First-principles data

We ran r2SCAN on neutral He in an interstitial position in sodalite-type Al6Cd4O12S (supercell of 46 atoms) and found that its theoretical widest DOS gap near the Fermi level EF is 3.408 eV and its theoretical electronic gap between occupied and empty levels is 3.408 eV.
When orthorhombic W4V8Zr4CN7 [No. 42] is calculated with MACE-MPA-0 (machine-learned potential), the GH is 100.7 GPa, the polycrystalline Young's modulus (Hill) is 266.2 GPa, the frequency of the highest optical mode at Γ in the computed cell is 592.6 cm-1, the enthalpy of mixing ΔH_mix from the Pmma end members ZrV2WN2 and ZrV2WC2 is 7.400 meV/atom, the Poisson's ratio (Voigt–Reuss–Hill average) is 0.322 and the aggregate compressional wave velocity VP is 6.428 km s⁻¹.
When the trigonal InCu2LaO4(11-20) surface [No. 164] (d_slab = 3.6 Å) is calculated with HSE06, the theoretical energy gap is 2.50 eV.
We ran r2SCAN on hexagonal Al3NiCuIrY3 [No. 174] and found that its volume is 19.0 Å³/atom.
We ran r2SCAN+rVV10 on a sheet of CoS2O6F2 [P-3] (1 layer) and found that its enthalpy of formation is -1.59 eV atom⁻¹.
When a neutral vacant Sc site in tetragonal BiZrSc [No. 139] (supercell of 30 atoms) is calculated with r2SCAN+SOC, the near-Fermi-level density of states (DOS, window half-width ≈ 0.4 eV) is 0.916 states/eV per atom.
We ran HSE06 on PoS [P1] and found that its theoretical widest DOS gap near the Fermi level EF is 0.976 eV and its theoretical electronic gap between occupied and empty levels is 0.976 eV.
When a neutral Co vacancy in SrCo3B2 [P6/mmm] (36-atom cell) is calculated with SG4, the near-Fermi-level density of states (DOS, window half-width ≈ 0.4 eV) is 0.552 states/eV per atom.
When the (10-10) surface of ScOsGe [P-62m] (6.0 Å film) is calculated with PBEsol, the near-Fermi-level density of states (DOS, window half-width ≈ 0.2 eV) is 0.905 states/eV per atom.
When a 2D sheet of monoclinic PtHf4S10 [No. 12] (1L nanosheet) is calculated with vdW-DF-C09, the theoretical Eg (direct) is 1.249 eV.
We ran mBEEF on Hg incorporated on the Al sublattice (next to 5 Al and 6 Cu) in η2-CuAl [No. 12] (1 out of 15) (remark: doubtful: it includes the strain energy of another functional's geometry) and found that its substitution energy E_sub is 0.81 eV.
When the tetragonal NbTaHf(100) surface [No. 107] (d_slab = 8.4 Å) is calculated with PBEsol, the surface energy per unit area is 2.28 J/m².